With ωB97M-V//ωB97X-D3(BJ), we obtain for the gas-phase DEA reaction SF₅Cl + e⁻ → SF₄Cl + F⁻ (remark: not checked against measurements) a minimum energy thermochemically required for the reaction at 0 K of 0.59 eV.